Q: What does r²SCAN give for Ba4ZnMo3O12 (Im-3m) (remark: the magnetic order is undecided)?
A: The maximum local magnetic moment is 0.48 μB, the Js is 0.05 T, the modulus of the electron spin polarization P(EF) is 15 % and the energy of the lowest non-ferromagnetic order relative to the ferromagnetic state is -14 meV per magnetic atom.

Q: What does r²SCAN give for MnFeCo2 (#225)?
A: The maximum local magnetic moment is 3.15 μB, the Js is 2.31 T, the modulus of the electron spin polarization P(EF) is 21 % and the energy of the lowest non-ferromagnetic order relative to the ferromagnetic state is 260 meV per magnetic atom.

Q: What does r²SCAN give for Co3Cu (Pm-3m)?
A: The maximum local magnetic moment is 1.98 μB, the Js is 1.51 T, the modulus of the electron spin polarization P(EF) is 72 % and the energy of the lowest non-ferromagnetic order relative to the ferromagnetic state is 164 meV per magnetic atom.

Task: estimate the r²SCAN result for Mn2FeSi6 (#123).
Answer: maximum local magnetic moment 0.74 μB, Js 0.00 T, modulus of the electron spin polarization P(EF) 0.00 % and energy of the lowest non-ferromagnetic order relative to the ferromagnetic state -5 meV per magnetic atom

Q: What does r²SCAN give for Y3CoO (Pnma)?
A: The maximum local magnetic moment is 1.05 μB, the Js is 0.00 T, the modulus of the electron spin polarization P(EF) is 0.00 % and the energy of the lowest non-ferromagnetic order relative to the ferromagnetic state is -26.6 meV per magnetic atom.

Task: estimate the r2SCAN+U result for Lu3Mn5O14 (#166).
Answer: maximum local magnetic moment 3.46 μB, Js 0.81 T and energy of the lowest non-ferromagnetic order relative to the ferromagnetic state 4 meV per magnetic atom

Task: estimate the r²SCAN result for VCoSi (#62).
Answer: maximum local magnetic moment 1.05 μB, Js 0.00 T and energy of the lowest non-ferromagnetic order relative to the ferromagnetic state -29 meV per magnetic atom

Task: estimate the r²SCAN result for VCr3Si (R3m).
Answer: maximum local magnetic moment 2.10 μB, Js 0.00 T and energy of the lowest non-ferromagnetic order relative to the ferromagnetic state -146 meV per magnetic atom

Task: estimate the r²SCAN result for YCoC (#131).
Answer: maximum local magnetic moment 1.31 μB, Js 0.00 T, modulus of the electron spin polarization P(EF) 0.00 % and energy of the lowest non-ferromagnetic order relative to the ferromagnetic state -61 meV per magnetic atom

Task: estimate the r2SCAN+rVV10 result for CsPrCoS3 (#63) (remark: 4f moments left out).
Answer: maximum local magnetic moment 2.29 μB, Js 0.00 T and energy of the lowest non-ferromagnetic order relative to the ferromagnetic state -34 meV per magnetic atom

Task: estimate the r²SCAN result for ZnCo3S4 (#156).
Answer: maximum local magnetic moment 2.25 μB, Js 0.00 T and energy of the lowest non-ferromagnetic order relative to the ferromagnetic state -152 meV per magnetic atom

Task: estimate the r2SCAN+U result for Cs2NiO2 (#139).
Answer: maximum local magnetic moment 1.34 μB, Js 0.00 T and energy of the lowest non-ferromagnetic order relative to the ferromagnetic state -3 meV per magnetic atom

Task: estimate the r2SCAN+U+rVV10 result for CsKFe2Si2O8 (P21).
Answer: maximum local magnetic moment 3.81 μB, Js 0.00 T and energy of the lowest non-ferromagnetic order relative to the ferromagnetic state -4 meV per magnetic atom

Task: estimate the r2SCAN+U result for Ca2CuTeO6 (#14).
Answer: maximum local magnetic moment 0.73 μB, Js 0.00 T and energy of the lowest non-ferromagnetic order relative to the ferromagnetic state -2.4 meV per magnetic atom

Task: estimate the r²SCAN result for Mn2B2H (I41/amd) (remark: the magnetic order is undecided).
Answer: maximum local magnetic moment 1.98 μB, Js 0.00 T, modulus of the electron spin polarization P(EF) 0.00 % and energy of the lowest non-ferromagnetic order relative to the ferromagnetic state 0.0 meV per magnetic atom

Q: What does r2SCAN+U give for CoCr3RhO12 (#2)?
A: The maximum local magnetic moment is 2.61 μB, the Js is 0.19 T and the energy of the lowest non-ferromagnetic order relative to the ferromagnetic state is 5 meV per magnetic atom.

Q: What does r2SCAN+U give for Na3CaFe2(PO4)3 (#15)?
A: The maximum local magnetic moment is 3.44 μB, the Js is 0.00 T and the energy of the lowest non-ferromagnetic order relative to the ferromagnetic state is -2 meV per magnetic atom.

Q: What does r2SCAN+U give for Mg3Ni4O8 (#1) (remark: the magnetic order is undecided)?
A: The maximum local magnetic moment is 1.66 μB, the Js is 0.05 T and the energy of the lowest non-ferromagnetic order relative to the ferromagnetic state is -60 meV per magnetic atom.

Q: What does r2SCAN+U give for vanadium antimonate (#109)?
A: The maximum local magnetic moment is 1.53 μB, the Js is 0.35 T and the energy of the lowest non-ferromagnetic order relative to the ferromagnetic state is 2 meV per magnetic atom.

Task: estimate the r²SCAN result for FeNi2Pt (#63).
Answer: maximum local magnetic moment 3.31 μB, Js 1.25 T, modulus of the electron spin polarization P(EF) 54 % and energy of the lowest non-ferromagnetic order relative to the ferromagnetic state 78 meV per magnetic atom

Task: estimate the r2SCAN+U result for Ac2CuO4 (#139).
Answer: maximum local magnetic moment 0.54 μB, Js 0.00 T and energy of the lowest non-ferromagnetic order relative to the ferromagnetic state -140 meV per magnetic atom

Task: estimate the r2SCAN+rVV10 result for Mg4MnTe4S (#82).
Answer: maximum local magnetic moment 4.39 μB, Js 0.00 T and energy of the lowest non-ferromagnetic order relative to the ferromagnetic state -1 meV per magnetic atom

Task: estimate the r2SCAN+U result for Rb2NpO4 (#139).
Answer: maximum local magnetic moment 0.96 μB, Js 0.00 T and energy of the lowest non-ferromagnetic order relative to the ferromagnetic state -14 meV per magnetic atom

Task: estimate the r²SCAN result for Ca2CuNiN2 (#136).
Answer: maximum local magnetic moment 0.64 μB, Js 0.13 T, modulus of the electron spin polarization P(EF) 100 % and energy of the lowest non-ferromagnetic order relative to the ferromagnetic state 14 meV per magnetic atom

Q: What does r²SCAN give for Mn4AsTe3 (#215)?
A: The maximum local magnetic moment is 4.18 μB, the Js is 0.00 T, the modulus of the electron spin polarization P(EF) is 0.00 % and the energy of the lowest non-ferromagnetic order relative to the ferromagnetic state is -30 meV per magnetic atom.

Q: What does r²SCAN give for V6MnFe3 (R-3m)?
A: The maximum local magnetic moment is 2.47 μB, the Js is 0.00 T and the modulus of the electron spin polarization P(EF) is 0.00 %.

Q: What does r²SCAN give for TlIn2S4 (#82) (remark: the magnetic order is undecided)?
A: The maximum local magnetic moment is 0.05 μB, the Js is 0.02 T, the modulus of the electron spin polarization P(EF) is 8 % and the energy of the lowest non-ferromagnetic order relative to the ferromagnetic state is 0.0 meV per magnetic atom.

Q: What does r²SCAN give for Ba3Sc2IrO9 (#164) (remark: the magnetic order is undecided)?
A: The maximum local magnetic moment is 1.09 μB and the Js is 0.00 T.

Q: What does r2SCAN+U give for NbVO3F (#9)?
A: The maximum local magnetic moment is 2.09 μB, the Js is 0.00 T and the energy of the lowest non-ferromagnetic order relative to the ferromagnetic state is -1 meV per magnetic atom.

Task: estimate the r²SCAN result for LiVO2 (#141) (remark: the magnetic order is undecided).
Answer: maximum local magnetic moment 1.42 μB, Js 0.00 T and modulus of the electron spin polarization P(EF) 0.00 %

Task: estimate the r²SCAN result for Cu2Mn3S4 (#9).
Answer: maximum local magnetic moment 4.13 μB, Js 0.00 T and energy of the lowest non-ferromagnetic order relative to the ferromagnetic state -169 meV per magnetic atom

Q: What does r2SCAN+U give for Bi2FeGaO6 (#7)?
A: The maximum local magnetic moment is 3.91 μB, the Js is 0.00 T and the energy of the lowest non-ferromagnetic order relative to the ferromagnetic state is -150 meV per magnetic atom.